Calculations on O substituting for P (site 3 of 3) in Al7N4P3 (space group Cm) (1 in 6) with GGA-PBEsol yield a substitution energy of -3.4 eV.
With HSE, we obtain for a Te-on-P substitution in tetragonal CoTa4P (space group I422) (sublattice concentration 1/4) (remark: doubtful: it includes the strain energy of another functional's geometry) a substitution energy of 3.4 eV.
With GGA-PBEsol, we obtain for a Zr-on-Ti substitution (next to 6 V) in trigonal V7Ti5 (space group P-3m1) (sublattice concentration 1/15) a substitution energy of 0.1 eV.
With SOGGA, we obtain for an Al-on-Ge substitution (site 1 of 5) in monoclinic GaTi4Ge7 (space group C2) (sublattice concentration 1/28) (remark: doubtful: it includes the strain energy of another functional's geometry) a substitution energy of 0.2 eV.
Calculations on a P-on-Ge substitution in triclinic La6SiGe2Se3 (space group P-1) (sublattice concentration 1/6) with HSE (remark: doubtful: it includes the strain energy of another functional's geometry) yield a substitution energy of -2.1 eV.
With r²SCAN+rVV10, we obtain for a Cd-on-Cu substitution (next to 8 Al and 4 Pt) in tetragonal Al3Cu2Pt3 (space group P4mm) (sublattice concentration 1/8) a substitution energy of 0.8 eV.
Calculations on a S-on-As substitution in cubic CoAsTe (space group P213) (sublattice concentration 1/16) with GGA-PBEsol yield a substitution energy of -0.1 eV.
With r²SCAN, we obtain for an Y-on-Ca substitution (site 1 of 2) in tetragonal GaInCa2N2 (space group P4mm) (sublattice concentration 1/8) a substitution energy of -1.6 eV.
Calculations on In substituting for Tl in TlPdF3 (space group Pm-3m) (1 in 8) with r²SCAN yield a substitution energy of 0.6 eV.
With GGA-PBEsol, we obtain for a Nb-on-Sc substitution in tetragonal Ag2ScSb (space group P4/mmm) (sublattice concentration 1/8) a substitution energy of 1.9 eV.
Calculations on a Se-on-S substitution in rhombohedral BiSc2S (space group R-3m) (sublattice concentration 1/7) with r²SCAN-L (remark: doubtful: it includes the strain energy of another functional's geometry) yield a substitution energy of 0.5 eV.
Calculations on Se substituting for N (site 2 of 2) in orthorhombic BeSiN2 (space group Pna21) (1 in 32) with PET-OMat-S+D3(BJ) (machine-learned potential) yield a substitution energy of 4.8 eV.
With MACE-MPA-0 (machine-learned potential), we obtain for Pb substituting for Y in YScAl2N4 (space group R3m) (1 in 4) a substitution energy of 5.0 eV.
With SevenNet-0+D3(BJ) (machine-learned potential), we obtain for Sn substituting for In (site 2 of 6) in In6Al2P7Sb (space group R3m) (1 in 18) a substitution energy of 0.2 eV.
Calculations on an In-on-Pd substitution in cubic AuPdTi6 (space group Pm-3) (sublattice concentration 1/4) with r²SCAN+SOC yield a substitution energy of 0.4 eV.
With r²SCAN, we obtain for a Se-on-B substitution in tetragonal Rh5TiSc2B2 (space group P4/mbm) (sublattice concentration 1/8) a substitution energy of 1.8 eV.